Crystal; Symmetry; Case; Theory; Remark; Result
tetragonal MgHg2ZnTe4; P-4m2, tetragonal; ε_[001] = +0.5%, uniaxial; DFT (PBEsol); -; "directional harmonic mean hole mass ⟨1/m_h*⟩⁻¹ 0.085 m_0; elastic strain energy 0.065 meV/atom; uniaxial stress σ (positive in tension) 0.130 GPa"
trigonal BaNiO2; P3121, trigonal; ++− spin pattern; HSE06 hybrid DFT; -; calculated energy gap 2.47 eV
orthorhombic Nb6Mo5Ti; Immm, orthorhombic; -; DFT (PBEsol); -; E_f -0.10 eV per atom
trigonal CoCu2; P-3m1, trigonal; -; HSE06 hybrid DFT; doubtful: it includes the strain energy of another functional's geometry; E_f 0.05 eV per atom
tetragonal LuBiO4; I41/amd, tetragonal; -; PBEsol+U; -; calculated min. direct gap 0.333 eV
tetragonal CrNi2Al3; P4/mmm, tetragonal; +2% (001) biaxial strain; DFT (PBEsol); not the ground state; magnetization M 0.00 Bohr magnetons per atom
monoclinic Co3CuAl4; P2/m, monoclinic; -; MVS; -; density of electronic states g(E) within roughly 0.2 eV on either side of the Fermi level 0.539 states/eV per atom
ReNbS4; R3m; -; r2SCAN+D3(BJ); doubtful: it includes the strain energy of another functional's geometry; E_f -0.86 eV per atom
Ge3TeSeS4; -; nanosheet; HSE06@PBE; doubtful; E_vac − E_VBM 6.08 eV
hexagonal CoGa2Al6; P-62m, hexagonal; -; r2SCAN+rVV10; -; volume 15.5 Å^3/atom
trigonal NbPt4SSe9; P3m1, trigonal; -; r2SCAN+rVV10; -; E_f -0.56 eV per atom
Ba2RuHgN; P4/mmm; -; DFT (PBEsol); without LO-TO splitting; highest optical phonon frequency at Γ 674 cm^-1
tetragonal Al4BAs5; I-4m2, tetragonal; fixed Al4BP5 cell; mTASK; -; directional harmonic mean hole mass ⟨1/m_h*⟩⁻¹ 0.318 m_0
SrCuPb; P63/mmc; on the lattice of SrCuGe; HSE06 hybrid DFT; -; calculated energy gap 0.00 eV
Br; I-43m; -; GLLB-SC; -; conduction-band effective mass 0.92 m_0
P4SO6; P21/c; at 3 GPa; r2SCAN+D3(BJ); -; volume 13.7 Å^3/atom